Calculated properties

According to r2SCAN meta-GGA, the (11-20) surface plane of NiAg₂Cu₄ (space group R3m) (4.0 Å slab) has a calculated band gap of 0.00 eV.
At the GGA-PBEsol level, the (11-20) surface plane of CsCrTe₂ (space group R-3m) (8.3 Å slab) shows a surface energy of 0.37 J/m².